GGA-PBEsol run on LaYCuS4 (I4mm), at 20 GPa finished: a = 3.972 Å, c-axis length = 14.88 Å, ρ_calc = 5.939 g/cm³, average nearest-neighbour interatomic distance = 2.386 Å, shortest Cu–neighbor distance in the first coordination shell = 2.156 Å, first-shell Cu bond distance (max.) = 2.169 Å
GGA-PBEsol run on GeSi3C3Sn (R3m, #160), [1-100] axis strained uniaxially by +0.5% finished: a = 3.347 Å, c-axis length = 34.50 Å, ρ_calc = 4.654 g/cm³, average nearest-neighbour interatomic distance = 1.981 Å, shortest Sn–neighbor distance in the first coordination shell = 2.103 Å, first-shell Sn bond distance (max.) = 2.228 Å
GGA-PBE run on Cr2HfSi2 (chromium hafnium silicide) (Pbcm, #57) finished: a = 7.614 Å, cell parameter along the b axis = 7.337 Å, c-axis length = 4.996 Å
GGA-PBEsol run on cubic perovskite PbGeO3 finished: a = 3.841 Å, ρ_calc = 9.604 g/cm³, average nearest-neighbour interatomic distance = 2.080 Å [experiment: PbGeO3 (phase not stated): density 6.54 g/cm³ (single crystal)]